Simulation summary

GGA-PBEsol predicts that orthorhombic LuMgHf2N4(110) surface (space group Imma) has a work function of 2.19 eV.
r²SCAN gives trigonal SnBi2Sb2(01-15) surface (space group P-3m1) a work function of 4.22 eV.
r²SCAN predicts that cubic Li3Cd(111) surface (space group Pm-3m) has a work function of 3.49 eV.
r²SCAN gives the (10-10) surface of Nb19Ge5 (space group P-3) a work function of 3.88 eV.
r2SCAN+rVV10 predicts that orthorhombic Hf2Ge3(111) surface (space group Pmmn) has a work function of 4.42 eV.
r²SCAN gives the (20-21) surface of PdHg (space group P63/mmc) a work function of 4.59 eV.
GGA-PBEsol predicts that rhombohedral HfTi2Nb4Mo(10-17) surface (space group R-3m) has a work function of 3.75 eV.
r²SCAN predicts that trigonal ReB3(10-10) surface (space group P-3m1) has a work function of 5.28 eV.
r²SCAN predicts that cubic CaNi3B(111) surface (space group Pm-3m) has a work function of 3.13 eV.
GGA-PBEsol predicts that orthorhombic Ni3ZnAlGe5(121) surface (space group Immm) (no spin) has a work function of 4.43 eV.
r²SCAN predicts that the (11-23) surface of Ca3Mg6Ge2Si3 (space group P63/m) has a work function of 3.69 eV.
r²SCAN predicts that trigonal Cr2BeSi3(2-1-12) surface (space group P3_112) has a work function of 4.52 eV.
r²SCAN gives rhombohedral Ni3BeSi4(10-11) surface (space group R-3m) (no spin) a work function of 4.76 eV.
r²SCAN gives tetragonal Sc5GeTe4(001) surface (space group I4/m) a work function of 3.38 eV.
r²SCAN predicts that trigonal CaSn5(10-10) surface (space group P-3m1) has a work function of 4.04 eV.
r²SCAN gives rhombohedral BaPt3(01-18) surface (space group R-3m) a work function of 2.96 eV.
r²SCAN gives cubic FePtSb6(100) surface (space group Pn-3) (no spin) a work function of 4.58 eV.
r2SCAN+rVV10 predicts that the (10-12) surface of Ta4GeC3 (space group P63/mmc) has a work function of 3.90 eV.
r²SCAN predicts that rhombohedral Y2Th2N3(01-15) surface (space group R-3m) has a work function of 2.51 eV.
GGA-PBEsol gives hexagonal Ta2OsAl3(11-20) surface (space group P6_3/mmc) a work function of 4.17 eV.
r²SCAN gives the (10-12) surface of Sc2H2S (space group P63/mmc) a work function of 3.23 eV.
r2SCAN+rVV10 predicts that cubic AgTe(311) surface (space group Fm-3m) has a work function of 5.23 eV.
r²SCAN gives the (001) surface of NaLaCo4P4 (space group P4/mmm) a work function of 2.10 eV.
r²SCAN predicts that trigonal Nb3C2N(01-11) surface (space group P-3m1) has a work function of 3.79 eV.
r²SCAN gives the (10-12) surface of Y2ZrN3 (space group P-3m1) a work function of 1.74 eV.
r²SCAN gives orthorhombic AgSn3(102) surface (space group Pmmm) a work function of 4.16 eV.
r2SCAN+rVV10 gives rhombohedral Zn2GaAl(0001) surface (space group R-3m) a work function of 4.19 eV.
r²SCAN gives hexagonal MgHg2(11-21) surface (space group P6_222) a work function of 4.10 eV.
r2SCAN+rVV10 predicts that the (103) surface of Y3SbTe2 (space group Immm) has a work function of 3.16 eV.
r2SCAN+rVV10 predicts that orthorhombic NbRhGe(112) surface (space group Pnma) has a work function of 4.70 eV.
r²SCAN predicts that tetragonal Ni2Cu4Ga6Al3(110) surface (space group P4/mmm) (no spin) has a work function of 4.66 eV.
r²SCAN predicts that monoclinic Hf2IrAl3(20-1) surface (space group P2_1/m) has a work function of 3.79 eV.